DFT results

* α-quartz SiO2(0001) with 9.7 geminal silanols per nm², after 9.7 exchanges per nm² of OH for F, one impact of a neutral 50 eV Ar atom, incident along the normal, on a line that passes 1.19 Å from F 1.3 Å above the top and 1.39 Å from Si at the top, slab at 0 K: r2SCAN molecular dynamics (remark: one trajectory, not a mean) residual kinetic energy of the retained atoms when the run ends at 459 fs 9.03 eV, ΔE_pot(t_end = 459 fs) 13.89 eV, energy dissipated by the damping representing the surrounding solid by the end of the 459 fs run 25.65 eV